Simulation summary

At the HSE06 level, Lu₄Ti₃O₁₂ (R3̄) (cell parameters taken from La₄Ti₃O₁₂) shows a computed min. direct gap of 3.688 eV. According to PET-MAD-S 1.6 (machine-learned potential), In₂AlN₂Sb (P3m1) has a wavenumber of the lowest-lying optical phonon at the Brillouin zone centre (negative if imaginary) of 32.69 cm^-1.